First-principles data

VHfO4 (P21, #4) by PBE → shortest distance from V to its first shell of neighbours 1.849 Å, longest distance from V to its first shell of neighbours 2.135 Å
VSnSe4 (P2/m) by rVV10 → shortest distance from V to its first shell of neighbours 2.526 Å, longest distance from V to its first shell of neighbours 2.561 Å
VSnS4 (P2/m) by PBE+D3(BJ) → shortest distance from V to its first shell of neighbours 2.371 Å, longest distance from V to its first shell of neighbours 2.398 Å
VTi3O8 (Cm, #8) by PBEsol → shortest distance from V to its first shell of neighbours 1.790 Å, longest distance from V to its first shell of neighbours 2.096 Å
β-manganese pyrovanadate (C2/m, #12) by PBE → shortest distance from V to its first shell of neighbours 1.742 Å, longest distance from V to its first shell of neighbours 1.805 Å
NiCo4V3Si4 (Pm, #6) by PBE → shortest distance from V to its first shell of neighbours 2.511 Å, longest distance from V to its first shell of neighbours 3.129 Å
VCuI2F (C2/m) by PBEsol → shortest distance from V to its first shell of neighbours 1.986 Å, longest distance from V to its first shell of neighbours 1.986 Å
VNb2TaO10 (Pm, #6) by PBEsol → shortest distance from V to its first shell of neighbours 1.603 Å, longest distance from V to its first shell of neighbours 2.034 Å
Y2GaVO7 (Cm) by PBEsol → shortest distance from V to its first shell of neighbours 1.675 Å, longest distance from V to its first shell of neighbours 1.742 Å
VTiTa2C4 (C2/m, #12) by PBEsol → shortest distance from V to its first shell of neighbours 2.129 Å, longest distance from V to its first shell of neighbours 2.131 Å
VCrS4 (P2/m, #10) by PBE+D3(BJ) → shortest distance from V to its first shell of neighbours 2.322 Å, longest distance from V to its first shell of neighbours 2.333 Å
ZrTaVSi6 (P2) by r2SCAN → shortest distance from V to its first shell of neighbours 2.517 Å, longest distance from V to its first shell of neighbours 2.850 Å